Simulation summary

ScInGaAl2N5 in C2221 by DFT-PBEsol (remark: doubtful: it relaxed to a cell whose proportions differ from the given one's by over 8%) → energy of formation -1.03 eV per atom
MgP₂ in P4₃2₁2, #96, Ca(Mg), site fraction 1/16 by DFT-HSE06 → computed widest gap near the Fermi level 2.016 eV, computed gap between filled and empty levels 2.016 eV
Ba2CN2Br2 in C2/m by DFT-PBEsol → shear modulus (Hill average) 11.03 GPa, Young's modulus (Hill average) 30.05 GPa, Poisson's ratio (Hill average) 0.363, longitudinal speed of sound in a polycrystal 3.423 km/s, transverse speed of sound in a polycrystal 1.589 km/s
Fe₇Co₂ in P-3m1, #164 by DFT-r2SCAN → energy of formation -0.12 eV per atom
MnSnS4 in P2/m, sheet, 3 layers by DFT (LDA) → cleavage energy 0.32 J/m²
orthorhombic copper metagermanate, As(Ge), site fraction 1/8 by rVV10 (remark: not the ground state) → substitution energy 1.72 eV
LaSc₅Al₄ in P4/mmm, #123, Ba(La), site fraction 1/4 by DFT-r2SCAN → lattice constant a 3.386 Å, lattice constant c 18.94 Å, mean distance from the doped site to its 12 nearest neighbours 3.557 Å, change in volume per atom 1.153 %
Ca2NH in Fd-3m, neutral Ca vacancy, 32-atom cell, from the pure elements by DFT (LDA) (remark: doubtful: it includes the strain energy of another functional's geometry) → defect formation energy 5.59 eV